Calculated properties

Within DFT (r2SCAN), BaTiIr (P4/nmm, #129) is found to have a plasma frequency of 2.26 eV, a rms Fermi velocity of 2.57 ×10⁵ m/s, a resistivity times mean free path of 25.8 ×10⁻¹⁶ Ω m², a lowest plasma frequency of 1.09 eV, a highest plasma frequency of 2.66 eV and a resistivity times mean free path along best axis of 18.6 ×10⁻¹⁶ Ω m².

Within DFT (r2SCAN), La2NiIr2 (Immm) is found to have a plasma frequency of 3.10 eV, a rms Fermi velocity of 4.28 ×10⁵ m/s, a resistivity times mean free path of 23.1 ×10⁻¹⁶ Ω m², a lowest plasma frequency of 2.42 eV, a highest plasma frequency of 3.69 eV and a resistivity times mean free path along best axis of 16.9 ×10⁻¹⁶ Ω m².